formula & symmetry & system & method & remark & result \\
\hline
amorphous oxide of In and Ga in the atomic ratio 3:1 & - & In atom (bonded to 6 O; 2.91 Å from the defect) at interstitial H (charge -1; as a hydroxyl; nearest metals Ga at 2.3 Å, In at 2.7 Å, In at 2.8 Å, In at 2.9 Å and In at 3.1 Å) & DFT (r2SCAN) & not checked against measurements; a learned potential made the glass; metals trap two of the electrons, and in HSE06 such forms are almost never as stable as charge +1; includes a lasting rearrangement of the glass; without the cell's charged background, about 0.2 eV higher per unit of positive charge; with the core hole its sign may differ & initial-state In 1s binding-energy shift (relative to its element's mean in the defect-free film) 0.10 eV; initial-state In 1s binding-energy shift (relative to the same atom without the defect) -0.18 eV \\
surface step Ir(CH2CHCH)* → Ir* + CH2CHCH* on the Al/Ir-terminated (110) facet of IrAl at 5.9 Al(CH3)/nm² precoverage & - & periodic surface cell of 1.02 square nanometres & harmonic transition-state theory on optB88-vdW//rev-vdW-DF2 & the same calculation in rev-vdW-DF2 missed its lab check on clean surfaces' barriers; the layer rearranges into a higher form than its reference, and a lower one may exist; an adsorbed state may be short-lived; the saddle is mainly another motion than the bond's breaking & log10 of the forward rate constant in s⁻¹ (200 °C) -5.7; log10 of the forward rate constant in s⁻¹ (300 °C) -2.3; log10 of the forward rate constant in s⁻¹ (400 °C) 0.1 \\
a-InGaZnO (In:Ga:Zn = 2:1:2) & - & O atom (bonded to 1 In, 1 Ga and 2 Zn; 3.55 Å from the defect) at interstitial H (charge +1; as a hydroxyl; nearest metals Zn at 2.5 Å, Ga at 2.5 Å, Zn at 2.5 Å, In at 2.7 Å and In at 2.7 Å) & LAK on r2SCAN geometries & such values missed their lab check; a learned potential made the glass; includes a lasting rearrangement of the glass & quadrupole coupling C_Q of ¹⁷O 2.22 MHz \\
HfZrO4 & Pc & Ga on Hf's site next to Y on Zr's site, polar orthorhombic phase, Hf and Zr in alternate (001) planes, charge -1, spin 1/2, about C1 symmetry, nucleus: Y with 8 O at 2.13 to 3.05 Å, part of the defect, 2.42 Å from the atom with the most spin & r2SCAN on HSE06 geometries & this charge is never the stable one & net spin on the atom (in its Voronoi cell) -0.003 electrons \\
ruthenium metal (Ru) & Fm-3m, No. 225 & under equibiaxial tensile strain in the (100) plane, relaxed along the normal & RPBE & - & mean in-plane true stress (at 0.8% biaxial strain) 3.50 GPa; mean in-plane true stress (at 2% biaxial strain) 8.41 GPa; mean in-plane true stress (at 4% biaxial strain) 16.1 GPa \\
4H-SiC & P63mc & Ga on Si's site next to vanadium (V, which isn't a vacancy) on Si's site, in its lowest form at each charge & DFT (r2SCAN) & not checked against measurements & lowest principal value of the elastic dipole (positive if it expands the crystal) (charge 0) 5.4 eV; middle principal value of the elastic dipole (positive if it expands the crystal) (charge 0) 10.1 eV; highest principal value of the elastic dipole (positive if it expands the crystal) (charge 0) 11.0 eV \\
monoclinic HfO2 & P21/c & C on O's site next to a vacancy of O, on the O site with 4 Hf neighbours at a mean 2.20 Å and the O site with 3 Hf neighbours at a mean 2.08 Å, net spin 1 μB at charge +3 and 0 μB at charge +2, in a metastable form at charge +3 & HISS & it has rearranged away from the named sites; one charge is never the lowest (negative U); the host also self-traps holes; such barriers missed their lab check, and real ones can be far lower & classical capture barrier from the configuration-coordinate curves (hole capture at charge +2) 0.62 eV; Marcus capture barrier (hole capture at charge +2) 0.57 eV \\
α-cristobalite SiO2(101) with 4.9 single silanols per nm² & - & N atom (in C8H14HfNO; bonded to 2 C and Hf) of the adsorbed product of the step O-Hf(C5H5)(NMe2)2* + MeOH → O-Hf(C5H5)(NMe2)(OMe)* + HNMe2 (earlier: HfCp(NMe2)3 binds at O-H and loses NMe2 as HNMe2), coverage 0.61 per nm² & PBEsol ΔSCF on r2SCAN+rVV10 geometries & not checked against measurements; the product may have lower forms & core-level N 1s binding-energy shift (relative to N bonded to 2 C and Hf in gaseous HfCp(NMe2)3, a mean over 3 such atoms) 0.28 eV \\
non-crystalline ZrO2 & - & one triplet O2 molecule, site of lowest insertion energy in one supercell, nearest atom of the unperturbed glass 2.18 Å from its center, tightest contact O–O 2.39 Å & rev-vdW-DF2 on r2SCAN+rVV10 geometries & not checked against measurements; a learned potential made the glass; the search can miss sites where the gas takes an electron or reacts & solution energy (from the free gas, negative if bound) 0.76 eV \\
one Au adatom on the Al(111) surface biaxially compressed by 1.5% & - & - & RPBE & the same calculation in r2SCAN+rVV10 missed its lab check on metal adatoms & adsorption energy from the free atom (negative if bound) -2.844 eV \\
gaseous Sb(CH3NCH2)(N(CH3)2)2 & - & - & ωB97X-D3(BJ) & - & dipole moment 1.38 D \\
pristine Ta-terminated θ-TaN (0001) surface & - & ordered monolayer of the phosphonic acid C18H39O3P (R-PO(OH)2 → RPO3H* + ½ H2, R = octadecyl), Γ = 3.84 molecules nm⁻², 2/cell & BEEF-vdW on rev-vdW-DF2 geometries & this kind of calculation missed its lab check; such changes were mostly too negative; a head's P has sunk onto the metal, so it's no plain phosphonate; a packing that reacted further is lower, so the layer may not last; a proton has passed between the heads, so the equation gives their average form & change in work function on coating -2.03 eV \\
ordered GeSe0.75S0.25 & P-1, No. 2 & Mo_Ge, at the 2i position of the ordered alloy, a site surrounded by 1 S and 2 Se atoms at 2.53 Å on average & r2SCAN+rVV10 & the spin is unsure & local moment on the Mo atom (charge -1, in its PAW sphere) 0.99 μB \\
β-phase Ga2O3 (010) facet with a hydroxyl layer of 5.8 terminally bound and 5.8 bridge-bonded OH per nm² & - & C atom (in C5H7O2; bonded to O and 2 C; one of 2 alike) of reacted acetylacetone (enol) (split into C5H7O2 (on Ga) and H (on O)), 0.73 nm⁻² coverage & r2SCAN ΔSCF on r2SCAN+rVV10 geometries & not checked against measurements; other products may be lower & core-level C 1s binding-energy shift (relative to C bonded to O and 2 C in gaseous Hacac, C-O 1.25 Å, C-C 1.43 to 1.50 Å) -0.76 eV; initial-state part of the C 1s shift (relative to C bonded to O and 2 C in gaseous Hacac, C-O 1.25 Å, C-C 1.43 to 1.50 Å) 0.55 eV; final-state (screening) part of the C 1s shift (relative to C bonded to O and 2 C in gaseous Hacac, C-O 1.25 Å, C-C 1.43 to 1.50 Å) -1.31 eV \\
dissociation of adsorbed Ni(CO)4 into adsorbed Ni(CO)3 and CO on Si-terminated NiSi2(111) with 5.2 preadsorbed I atoms per nm² & - & periodic surface cell of 1.15 square nanometres & harmonic transition-state theory on rev-vdW-DF2 & this method missed its lab check on clean surfaces' barriers; only an estimate, as no saddle converged; may be too fast, as any rise to the separated fragments isn't counted & log10 of the forward rate constant in s⁻¹ (200 °C) 1.1; log10 of the forward rate constant in s⁻¹ (300 °C) 2.7; log10 of the forward rate constant in s⁻¹ (400 °C) 3.8; log10 of the reaction probability per collision from the gas (300 °C, if the layer doesn't block it) -10.8 \\
zinc blende gallium(III) arsenide & - & Li_i–C_As pair, charge 0, C3v symmetry, local vibrational mode: the 2nd highest of 4, 2-fold degenerate & DFT (r2SCAN) & - & isotope shift of the harmonic wavenumber (¹³C in place of ¹²C at the defect's C) -19.3 cm-1 \\
parallel MgBr2/SnSe2 bilayer (MgBr2 on top) halfway between AbC AbC and AbC BcA stacking & - & stacking sequence read from the bottom up, capital letters denote anions, lattice-matched by strain & rev-vdW-DF2 & not checked against measurements & electrostatic potential step (vacuum above minus below) 125.6 mV \\
the reaction Al(C2H5)Cl* → AlCl* + C2H5* on Al/Cu-terminated θ-CuAl2(101) & - & - & optB88-vdW//rev-vdW-DF2 & this method puts whole depositions too far uphill & reaction energy (each species adsorbed separately) 0.15 eV \\
hafnium (Hf) & P63/mmc, No. 194 & vacancy-mediated scandium diffusion, substitutional on the Hf site, paired with V_Hf & RPBE on r2SCAN geometries & the same calculation in r2SCAN missed its lab check on differences between solutes & activation energy of diffusion with equilibrium vacancies 3.23 eV; activation energy of diffusion at a fixed vacancy concentration 0.99 eV \\
wurtzite AlN & P63mc & Li on Al's site next to a vacancy of N, charge -2, spin 1/2, about Cs symmetry, nucleus: N with 4 Al at 1.86 to 1.94 Å, 4.79 Å from the atom with the most spin, mean of 2 alike & DD-PBE0 on HSE06 geometries & - & isotropic ¹⁴N hyperfine coupling a 24.8 MHz; axial ¹⁴N hyperfine coupling b (A∥ = a + 2b) 1.92 MHz; quadrupole coupling eQVzz/h of ¹⁴N 0.13 MHz; net spin on the atom (in its Voronoi cell) 0.050 electrons \\
indium gallium zinc oxide (ZnInGaO4) & R3m, No. 160 & B_i, ordered approximant, +3 charged defect, excl. free-carrier scattering, directional avg. & HSE06 (partly with r2SCAN force constants) + T-matrix and Boltzmann transport & the same calculation in r2SCAN missed its lab check on dopants that give free carriers; the defect's scattering is probably a little low; the real, disordered material conducts heat much less well & threshold defect concentration (lowering the lattice thermal conductivity at 300 K by 10%) 9e+18 cm⁻³; threshold defect concentration (lowering the lattice thermal conductivity at 300 K by 50%) 1.7e+20 cm⁻³ \\
ZnS in the cubic F-43m structure with 3.12% of the Zn atoms replaced by Al (8.0×10²⁰ cm⁻³) & - & neutral dopants in a periodic supercell, undoped r2SCAN lattice parameters, without SOC & LAK on r2SCAN geometries & the same calculation in HSE06 missed its lab check & theoretical change in the band gap (undoped host with as many electrons in jellium) -0.001 eV \\
GaN(10-10) bearing one F on each top Ga and one H on each top N, with 2.0 × 10¹⁴ N cm⁻² replaced by 3 F each & - & reaction N(surface) + 3/2 F2(g) → 3 F(surface) + 1/2 N2(g), in-plane supercell area: 0.99 nm2 & rev-vdW-DF2//r2SCAN+rVV10 & not checked against measurements; a rebuilt layer, which a real surface needn't reach & mean reaction energy (from zero up to this coverage) -8.39 eV \\
diamond cubic silicon & Fd-3m, No. 227 & vanadium interstitial adjacent to a substitutional gold impurity, energetically preferred configuration in each charge state & hybrid DFT (HSE06) & the spin is unsure & lowest principal value of the elastic dipole (positive if it expands the crystal) (charge +1, Fermi level at the valence band top) 3.7 eV; middle principal value of the elastic dipole (positive if it expands the crystal) (charge +1, Fermi level at the valence band top) 3.7 eV; highest principal value of the elastic dipole (positive if it expands the crystal) (charge +1, Fermi level at the valence band top) 12.1 eV \\